## SnSc5 (space group Cmmm)
r2SCAN results
average Bader charge of Sn: -2.40 e

## PtIrMoNb (space group Pmmm)
r2SCAN results
average Bader charge of Nb: 1.34 e
average Bader charge of Mo: 0.67 e
average Bader charge of Ir: -0.95 e
average Bader charge of Pt: -1.07 e